Computed values

crystal  symmetry  theory  modulus of rigidity [GPa]  modulus of elasticity in tension [GPa]
bismuth gold oxide (BiAuO2)  P21/m, #11  r2SCAN  21  57